When the etch step (*O)3SiF + HF(g) + H2O(g) → (*O)2SiF2 + *OH + H2O(g) (HF breaking the Si-O back bond, with H2O as the proton's relay; biaxially strained by +2%) on α-cristobalite SiO₂(101) at a single-silanol coverage of 4.9 groups/nm² (A_cell = 1.70 nm²) is calculated with transition-state theory on HSE06-D3(BJ)//r2SCAN+rVV10 with a CCSD(T) cluster correction (remark: r2SCAN+rVV10 missed its lab check on barriers; a higher saddle may lie on the way; a lower path may exist), the log10 of the forward rate constant (s⁻¹) at 25 °C, starting from the adsorbed reactant is -11.8, the log10 of the forward rate constant (s⁻¹) at 250 °C, starting from the adsorbed reactant is -2.0 and the log10 of the forward rate constant (s⁻¹) at 600 °C, starting from the adsorbed reactant is 3.2.